{"compound": "w-ZnO:Ca with Ca at 25% of cation sites", "system": "stress-free, one quasi-random Zn36Ca12O48 cell", "method": "DFT-PBEsol", "remark": "not checked against measurements", "a-axis lattice constant [angstrom]": 3.365, "c [angstrom]": 5.236}